r²SCAN+rVV10 predicts that the reaction C5H7O2* + H2O → Hacac + OH* at a full inhibitor layer of acetylacetone (enol) (bound by Hacac + NH2* → C5H7O2* + NH3; 3.4 per nm²) on amorphous Si₃N₄ surface with 4.3 NH₂ nm⁻² and 4.3 NH nm⁻² (in-plane cell area 1.16 nm²) (remark: this method missed its lab check on layers' densities and losses; a higher saddle may lie on the way; its edge-sharing tetrahedra may be unusually reactive; one patch of a glass that a learned potential made; the slab has a lower form) has an activation barrier (from the adsorbed state) of 0.90 eV and a transition-state energy (relative to the separated reactants) of 0.50 eV.
RPBE//r²SCAN+rVV10 predicts that the etch step Cl2(g) → Cl (held as an anion, near the surface but with no covalent bond to it) + Cl (on the site's own Si and its neighbour Si), with the surface's Si-Si (the named bond) parted (the first reaction of Cl2 near the Si-Si dimer bond of (*Si)2(*SiCl)SiCl) on Si(100)-(2×1) slab fully Cl-capped at the dimers, one Cl per dimer atom (1.18 nm² slab cell) (remark: r2SCAN+rVV10 missed its lab check on barriers; another bond may react more easily) has an activation barrier (from the adsorbed state) of 1.17 eV, a transition-state energy (relative to the separated reactants) of 1.29 eV, a reverse barrier of 0.49 eV and an overall barrier (largest rise from any state to a later one) of 1.29 eV.
r²SCAN+rVV10 gives the reaction Si-H* + aniline → Si-NHPh* + H2 on α-cristobalite SiO2(101) with 4.9 Si-H per nm² (1.63 nm² cell) (remark: this method missed its lab check on barriers) an activation barrier (from the adsorbed state) of 1.87 eV and a transition-state energy (relative to the separated reactants) of 1.42 eV.
rev-vdW-DF2//r²SCAN+rVV10 gives the reaction SiH2Cl2(g) → SiH2Cl* + Cl* (dissociative adsorption; SiH2Cl goes to the Si atom and Cl to the Ge atom) at neighbouring atoms of two dimers in one row (bare Si and bare Ge) on otherwise H-covered Si(001)-2×1 (2.36 nm² cell) (remark: r2SCAN+rVV10 missed its lab check on barriers) an activation barrier (from the adsorbed state) of 0.05 eV, a transition-state energy (relative to the separated reactants) of -0.35 eV, a reverse barrier of 1.57 eV and an overall barrier (largest rise from any state to a later one) of 0.05 eV.
r²SCAN+rVV10 predicts that the reaction BCl3 → BCl2* + Cl* (dissociative adsorption) on bare Ru(0001) (1.01 nm² cell) (remark: this method missed its lab check on barriers) has an activation barrier (from the adsorbed state) of 0.02 eV, a transition-state energy (relative to the separated reactants) of -1.94 eV and a reverse barrier of 0.97 eV.
HSE06-D3(BJ)//r²SCAN+rVV10 predicts that the reaction SiH2I2(g) → SiH2I* + I* (dissociative adsorption) at two bonded surface atoms (bare Ge and bare Ge) on otherwise H-covered Ge(110) (1.36 nm² cell) (remark: r2SCAN+rVV10 missed its lab check on barriers) has an activation barrier (from the adsorbed state) of 0.14 eV, a transition-state energy (relative to the separated reactants) of -0.66 eV, a reverse barrier of 1.79 eV and an overall barrier (largest rise from any state to a later one) of 0.14 eV.
rev-vdW-DF2 on r²SCAN+rVV10 geometries predicts that the reaction Si-C + NH3 → Si-NH2 + H-C of one molecule with one Si-C bond in amorphous Si₄₂C₁₀O₆₄ cell representing H-free SiOC with 9 at.% C (mean value for 3 representative bonds) (remark: barely checked against measurements; the glass is a bond-switching model; probably about 0.2 eV too low, to judge by coupled cluster on molecules; includes the molecule's move from another atom, where it may react more easily) has an activation barrier (from the molecule's lowest state beside the bond) of 2.62 eV.
HSE06-D3(BJ)//r²SCAN+rVV10 gives the reaction O-H* + WCl5 → O-WCl4* + HCl at a full inhibitor layer of aniline (bound by aniline + OH* → C6H6N* + H2O; 4.5 per nm²) on non-crystalline Al₂O₃ with 7.2 surface OH groups per square nanometer (in-plane cell area 1.11 nm²) (remark: not checked against measurements; from a constrained structure, not a true saddle; its electronic state is in doubt; one patch of a glass that a learned potential made; the slab has a lower form) an activation barrier (from the adsorbed state) of 3.06 eV.